| formula | space group | system | functional | remark | E$_{surf}$ [J/m^2] |
|---|---|---|---|---|---|
| AgHg$_{2}$GaS$_{4}$ | I$\bar{4}$2m, tetragonal | (001)-oriented surface | r2SCAN+rVV10 | - | 0.31 |
| MnAs$_{2}$O$_{6}$ | P$\bar{3}$1m, trigonal | (21$\bar{3}$1)-oriented surface | r2SCAN+U | - | 1.16 |
| CaNb$_{3}$O$_{6}$ | Immm, orthorhombic | (100)-oriented surface | r²SCAN | - | 0.83 |
| Ba$_{2}$CdAs$_{2}$ | Cmc2$_{1}$, orthorhombic | (150)-oriented surface | r²SCAN | - | 0.61 |
| Ba3PbCl4F4 | P4mm | (103) surface | r2SCAN+rVV10 | perhaps lowered by a distortion | 0.54 |
| Sc5Rh | C2/m | (201) surface | r²SCAN | - | 1.26 |
| Tc$_{5}$Si$_{3}$ | I4/mcm, tetragonal | (321)-oriented surface | r²SCAN | - | 2.43 |
| MgCdSn2As4 | I-4 | (100) surface | r2SCAN+rVV10 | - | 0.78 |
| Sr2CdWO6 | P21/c | (011) surface | r²SCAN | - | 1.09 |
| CaPb$_{2}$RuO$_{6}$ | R$\bar{3}$, rhombohedral | (01$\bar{1}$2)-oriented surface | r²SCAN | - | 0.64 |
| Cd$_{2}$Si$_{2}$AsP$_{3}$ | C2, monoclinic | (11$\bar{1}$)-oriented surface | r²SCAN | - | 0.76 |
| LaMoO$_{4}$ | C2/c, monoclinic | (11$\bar{1}$)-oriented surface | r²SCAN | - | 0.86 |